cubic BaMoO3(110)/monoclinic Pb2O3(100); r2SCAN+rVV10 with HSE06 band edges (remark: this method failed a lab check: a barrier's change between two metals on one substrate); electron barrier height: 0.0763 eV; hole barrier height: 1.91 eV
Cmc21 HfGeTe4(010) on R-3m Th3N4(01-15); r2SCAN+rVV10; work of separation per unit area: 0.411 J/m²; shortest distance across the interface: 3.31 Å; potential step due to the interface dipole: 0.691 eV
trigonal BaMg2Bi2(0001)/rhombohedral Ga2O3(0001); r2SCAN+rVV10 with HSE06 band edges; valence band lineup (BaMg2Bi2 measured from Ga2O3): 4.31 eV; conduction band lineup (BaMg2Bi2 measured from Ga2O3): 0.243 eV
cubic HfIr3(100) grown on cubic TmN(100); r2SCAN+rVV10 (remark: this method failed a lab check: work of separation); work of separation per unit area: 2.31 J/m²
cubic PbTe(100)/tetragonal BaHBr(001); r2SCAN+rVV10 with HSE06 band edges; valence band lineup (PbTe measured from BaHBr): 1.78 eV; conduction band lineup (PbTe measured from BaHBr): -1.91 eV
cubic InSb(110) grown on tetragonal Ba2ZrS4(001); r2SCAN+rVV10; work of separation per unit area: 0.314 J/m²; shortest distance across the interface: 2.47 Å; potential step due to the interface dipole: 0.816 eV
cubic Y2O3(110)/tetragonal CuAlS2(110); r2SCAN+rVV10 with HSE06 band edges; valence band lineup (Y2O3 measured from CuAlS2): -2.80 eV; conduction band lineup (Y2O3 measured from CuAlS2): -0.257 eV
R-3c TeO3(01-12) on Fm-3m KI(100); r2SCAN+rVV10; work of separation per unit area: 0.785 J/m²; shortest distance across the interface: 2.45 Å; potential step due to the interface dipole: 3.95 eV
tetragonal In(101) grown on hexagonal Si3N4(10-10); r2SCAN+rVV10 (remark: this method failed a lab check: work of separation); work of separation per unit area: 1.58 J/m²
orthorhombic Zn2SnO4(101) [spinel (111)] grown on hexagonal MoTe2(0001); r2SCAN+rVV10; work of separation per unit area: 0.554 J/m²; shortest distance across the interface: 2.47 Å; potential step due to the interface dipole: 1.67 eV
orthorhombic ZnSiN2(100)/orthorhombic Cu3AsS4(110); r2SCAN+rVV10 with HSE06 band edges; valence band lineup (ZnSiN2 measured from Cu3AsS4): -1.10 eV; conduction band lineup (ZnSiN2 measured from Cu3AsS4): 2.81 eV
cubic Li2Se(110) grown on monoclinic Cu2GeS3(010); r2SCAN+rVV10; work of separation per unit area: 0.483 J/m²; shortest distance across the interface: 2.47 Å; potential step due to the interface dipole: -1.14 eV
trigonal PtSe2(0001) grown on cubic Pt(111); r2SCAN+rVV10; work of separation per unit area: 1.52 J/m²; shortest distance across the interface: 2.38 Å; contact potential difference: -0.915 eV
Ru(0001) bonded to corundum-structured Ga2O3(0001); r2SCAN+rVV10; metal–substrate distance: 2.06 Å
Fm-3m LiI(100) on I41/amd NbBO4(110); r2SCAN+rVV10; work of separation per unit area: 0.371 J/m²; shortest distance across the interface: 2.00 Å; potential step due to the interface dipole: -0.124 eV
bilayer with CaFI on top of MoSSe; r2SCAN+rVV10; interlayer binding energy: 12.7 meV/Å²; d_int: 3.71 Å; interface dipole barrier: -0.0833 eV